DFT results

Within ωB97M-V//r2SCAN+rVV10, the ligand transfer F* + HCl → Cl* + HF, which hands Cl to a top Ca atom (originally bonded to 7 F) on (111) facet of CaF2 (surface unit cell of 1.52 nm²) (remark: r2SCAN+rVV10 missed its lab check on barriers; a higher saddle may lie on the way; a more strongly bound state lies off this path) is found to have an overall energy barrier, desorption included (largest energy rise from any state to any later state) of 0.36 eV.
A W-on-Hf substitution in HfO2 (space group Pca2_1) (total magnetic moment 1 μB for q = +1 and 2 μB for q = 0) was studied in HISS (remark: from an extrapolated curve; such barriers missed their lab check, and real ones can be far lower), where its ΔEb for hole capture, q = 0 (classical, from potential energy curves along the configuration coordinate) equals 2.09 eV.